{"compound": "amorphous form of InGaZnO4", "system": "O atom (neighbours Ga at 1.88 Å (which has 4 O), Ga at 1.97 Å (5 O), Zn at 2.05 Å (4 O), Zn at 2.07 Å (4 O)), defect-free, quenched sample 4, 1 eV broadening, energy scale calibrated to ZnO's measured peak", "method": "r2SCAN with a full core hole", "remark": "not checked against measurements; a learned potential made the glass", "peak cross-section of the O K-edge absorption (1st of 2 peaks) [Mb]": 1.47, "peak cross-section of the O K-edge absorption (2nd of 2 peaks) [Mb]": 0.59}